Computed values

formula, symmetry, theory, result
SrBON, "P21/c, No. 14", r²SCAN shifted to the HSE06 gap, "principal index of refraction at λ = 589 nm with vibration direction 9° from c 1.83; refractive index (589 nm, nearly ⊥ bc plane) 1.92; nb(589 nm) 1.93"
Cu3Ta7O19, "P63/m, No. 176", r²SCAN shifted to the HSE06 gap, ordinary index no at 589 nm (E ⊥ c) 2.39; nc(589 nm) 2.49
CuMg5Cl12, "C2/m, No. 12", r²SCAN+rVV10 shifted to the HSE06 gap, principal index of refraction at λ = 589 nm with vibration direction 46° from c 1.68; RI at 589 nm (vibration direction 36° from a) 1.74; nb(589 nm) 1.77
TeS2 (tellurium disulfide), "C2, No. 5", r²SCAN+rVV10 shifted to the HSE06 gap, RI at 589 nm (vibration direction 5° from a) 2.99; nb(589 nm) 3.53; index of refraction at 589 nm almost perpendicular to the ab-plane 3.98
Ca3CrN4, Pmn21, r²SCAN shifted to the HSE06 gap, index of refraction along a at a wavelength of 589 nm 2.61; nb(589 nm) 2.61; nc(589 nm) 2.49
CsHgF6, "C2/m, No. 12", r²SCAN shifted to the HSE06 gap, principal index of refraction at λ = 589 nm with vibration direction 42° from c 1.90; n(589 nm) at 45° from the b axis 2.12; principal index of refraction at λ = 589 nm with vibration direction 52° from c 2.21
C6H12Cl2CuN4O4, "P21/c, No. 14", r²SCAN+rVV10 shifted to the HSE06 gap, principal index of refraction at λ = 589 nm with vibration direction 54° from c 1.54; nb(589 nm) 1.67; RI at 589 nm (vibration direction 25° from a) 1.76
C13H18O6, "C2, No. 5", r²SCAN+rVV10 shifted to the HSE06 gap, principal index of refraction at λ = 589 nm with vibration direction 38° from c 1.58; RI at 589 nm (vibration direction 44° from a) 1.70; nb(589 nm) 1.71
CaSi(BO3)2, "R-3, No. 148", r²SCAN shifted to the HSE06 gap, ordinary index no at 589 nm (E ⊥ c) 1.73; nc(589 nm) 1.67
C11H17NO3, "P1, No. 1", r²SCAN+rVV10 shifted to the HSE06 gap, n(589 nm) at 31° from the b axis 1.55; RI at 589 nm (vibration direction 20° from a) 1.64; principal index of refraction at λ = 589 nm with vibration direction 27° from c 1.67
C11H13NO3, "P21, No. 4", r²SCAN+rVV10 shifted to the HSE06 gap, RI at 589 nm (vibration direction 26° from a) 1.75; principal index of refraction at λ = 589 nm with vibration direction 30° from c 1.77; nb(589 nm) 1.80
Rb3Pm2DyO6, "C2/m, No. 12", r²SCAN shifted to the HSE06 gap, refractive index along c* at a wavelength of 589 nm 1.82; index of refraction along a at a wavelength of 589 nm 1.90; nb(589 nm) 1.90